1. MgSnGe2O6 (C2/c), (001) surface, 5.4 Å film: hybrid DFT (HSE06) calculated lowest direct bandgap 4.633 eV
2. LaYSbTe (R3m), neutral Te vacancy, 28-atom cell: DFT (r2SCAN) mean radial displacement of the defect's first coordination shell (positive outward) -0.015 angstrom, maximum host-atom displacement 0.031 angstrom
3. FePt₂Mn (Cmmm): DFT (r2SCAN) cell volume per atom 14.5 Å³ per atom
4. ordered Ba₁.₅Sr₁.₅LaIn₄ (I4/mmm): MS1 (remark: doubtful: it includes the strain energy of another functional's geometry) ΔH_f -0.50 eV/atom
5. Pt₂Te (C2/m), palladium atom occupying a platinum lattice site (8-fold site), 1 in every 24 substituted: PET-OMAD-S (machine-learned potential) (remark: doubtful: it relaxed to a cell whose proportions differ from the given one's by over 8%) substitution energy E_sub -0.42 eV
6. Pt₂CuAl (I4/mmm), tin atom occupying an aluminum lattice site, 1 in every 8 substituted: DFT-PBEsol D(E) averaged from about 0.4 eV below to about 0.4 eV above E_F 0.255 states/eV per atom
7. (110) La₃AuZn₂ surface (P4/mmm), 5.3 Å thick layer: hybrid DFT (HSE06) (remark: doubtful: it includes the strain energy of another functional's geometry) E_surf 0.88 J m⁻²
8. Co₃Zn (P6̄m2): DFT-PBEsol D(E) averaged from about 0.4 eV below to about 0.4 eV above E_F 0.964 states/eV per atom, spin polarization near E_F -36.00 %, isotropic shear modulus μ (Hill approximation) 72.61 GPa, Young's modulus E in the Hill approximation 193.7 GPa, C11 288.5 GPa, C12 198.0 GPa